First-principles data

MFM capacitor at 0 V (ferroelectric: tetragonal P4mm PbZr₀.₅Ti₀.₅O₃ (001), both electrodes: V (001)), 16 cation planes thick, ending in (Zr,Ti)O2 below and PbO above, ordered alloy, bcc V strained to fit the film, single domain, polarized away from the top interface, planes counted from the interface that the polarization points away from / r²SCAN+rVV10 (remark: not checked against measurements; the electrode is strained by up to 5.3%; an interface reacted) / DOS at the Fermi level in cation layer 7: 6e-06 per eV per cation / DOS at the Fermi level in cation layer 8: 4.3e-06 per eV per cation / DOS at the Fermi level in cation layer 9: 6e-06 per eV per cation / DOS at the Fermi level in cation layer 10: 5e-05 per eV per cation / DOS at the Fermi level in cation layer 11: 0.00020 per eV per cation / DOS at the Fermi level in cation layer 12: 0.0039 per eV per cation